First-principles data

| Compound | System | Theory | Remark | Co-adsorption energy of both molecules before reaction (negative if bound) [eV] |
|---|---|---|---|---|
| amorphous Si3N4 with 4.3 F and 4.3 NH per nm² | etch step (*N)SiF3 + HF(g) + HF(g) → *NH + HF(g) + SiF4(g) (HF breaking the last Si-N back bond, with a second HF as the proton's relay; once the site has reacted with 2 HF), at the Si that starts bonded to F at 1.57, F at 1.57, F at 1.58 and N at 1.68 Å, whose 1.68 Å bond breaks, 1.16 nm² cell | rev-vdW-DF2//r2SCAN+rVV10 | not checked against measurements; a proton is already shared or passed in the adsorbed state; one patch of a glass that a learned potential made; one site of one small amorphous model; the reference surface relaxed to a lower form; the surface is metastable, as it has a lower form | -1.40 |